Calculated properties

r²SCAN predicts that barium magnesium niobium oxide (Ba2MgNbO6) (No. 225) has a maximum local magnetic moment of 0.17 Bohr magnetons, a saturation magnetization of 0.08 T, a magnitude of the spin polarization at the Fermi level of 99 % and a FM stabilisation energy against the most favourable competing order of 8 meV per magnetic atom. r²SCAN predicts that LaYSb2Se6(001) surface (No. 14) has a surface energy per unit area of 0.30 J m⁻². r²SCAN gives CuGaGeSiAsP3(02-1) surface (No. 1) a surface energy per unit area of 0.94 J m⁻². r2SCAN+rVV10 predicts that LaAsTe (No. 62) has a mass per unit volume of 6.64 g/cm^3, an energy relative to the most stable decomposition products of -58 meV atom⁻¹ and an energy of cohesion of 4.79 eV per atom. PBEsol+DMFT at 600 K, paramagnetic predicts that rubidium manganese phosphide (RbMnP) (No. 129) (double counting: following, kelvin: 600) has a DMFT bandgap Eg in the PM phase of 0.7 eV, a largest persistent on-site moment along one axis in the paramagnetic DMFT solution of 4.50 Bohr magnetons and a largest instantaneous local magnetic moment along one axis from DMFT of 4.59 Bohr magnetons. Boltzmann equation in the hybrid HSE06 gives TlCuO (P21/c) (temperature: 300) (remark: relaxed again to a volume 10% larger than its try's) an orientation-averaged phonon thermal conductivity at 300 K calculated with the HSE06 hybrid functional of 0.29 W/(m·K), a κL along the lowest-κ direction at 300 K (HSE06, BTE) of 0.27 W/(m·K), a max-to-min anisotropy ratio of the phonon thermal conductivity at 300 K from HSE06 BTE calculations of 1.17, an average phonon linewidth-to-frequency ratio at 300 K from the Boltzmann transport equation with HSE06 of 6.77 % and a proportion of lattice thermal conductivity due to interband phonon tunnelling at 300 K (Boltzmann transport, HSE06) of 50.85 %. Boltzmann equation in the hybrid HSE06 predicts that wurtzite beryllium telluride (No. 186) (temperature: 300) has an orientationally averaged κph at T = 300 K from the BTE with HSE06 force constants of 67.97 W/(m·K), a κL along the lowest-κ direction at 300 K (HSE06, BTE) of 65.28 W/(m·K), a max-to-min anisotropy ratio of the phonon thermal conductivity at 300 K from HSE06 BTE calculations of 1.06, an average phonon linewidth-to-frequency ratio at 300 K from the Boltzmann transport equation with HSE06 of 0.19 % and a proportion of lattice thermal conductivity due to interband phonon tunnelling at 300 K (Boltzmann transport, HSE06) of 0.03 %. Boltzmann equation in r2SCAN+rVV10 gives mercury telluride (HgTe6) (No. 5) a r2SCAN BTE coherent share of κ_lat at 300 K of 27.67 %, a ratio of largest to smallest principal lattice thermal conductivity at 300 K from the phonon Boltzmann equation at the r²SCAN level of 1.39, a smallest eigenvalue of the κL tensor at 300 K (r2SCAN-BTE) of 0.48 W/(m·K), a mean relative spectral width of the phonon modes at 300 K from Boltzmann transport theory at the r²SCAN level of 3.59 % and a Tr(κL)/3 at 300 K from DFT (r2SCAN) and the Boltzmann transport equation of 0.57 W/(m·K). r²SCAN gives hafnium silicide (Hf3Si) (No. 223) a mass per unit volume of 12.07 g/cm^3, an energy relative to the most stable decomposition products of 352 meV atom⁻¹, an energy of cohesion of 6.18 eV per atom and a N(EF) of 1.09 per eV per atom. HSE06+D3 gives MgIn2Te4 (magnesium indium telluride) (No. 166) a computed Eg^dir of 1.14 eV, a mass per unit volume of 5.62 g/cm^3 and an energy relative to the most stable decomposition products of 5 meV atom⁻¹. As measured, MgIn2Te4 (β-Cu2HgI4 type, I-42m) has a density of 5.39 g/cm³. Boltzmann equation in PET-MAD, on a structure that the potential relaxed and DFT didn't gives lithium zinc titanium oxide (Li2ZnTiO4) (No. 82) (temperature: 300) an orientationally averaged κph at T = 300 K from the BTE with MLIP force constants of 11.86 W/(m·K), a maximum directional lattice thermal conductivity κ_lat at T = 300 K (BTE with MLIP force constants) of 12.92 W/(m·K), a smallest eigenvalue of κ_lat (ML potential, phonon BTE, T = 300 K) of 11.33 W/(m·K), a κL,max/κL,min at 300 K (MLIP, BTE) of 1.14, an average isotopically pure lattice thermal conductivity at 300 K (BTE, machine-learning potential) of 12.34 W/(m·K) and a mean frequency-normalised phonon linewidth at 300 K from MLIP-based Boltzmann transport of 1.23 %. r²SCAN gives η-AuSn4 (No. 68) a bulk modulus K of 61 GPa. r2SCAN+rVV10 predicts that HgCdSnS4 (I-4) has a formation energy from the elements of -0.47 eV per atom. HSE predicts that spinel ZnCo2S4 has a computed VBM–CBM gap of 1.73 eV. HSE predicts that InPS (No. 198) has a computed VBM–CBM gap of 1.30 eV. r²SCAN gives BaPbLa2Ga2O8(10-1) surface (No. 4) a surface energy per unit area of 0.95 J m⁻².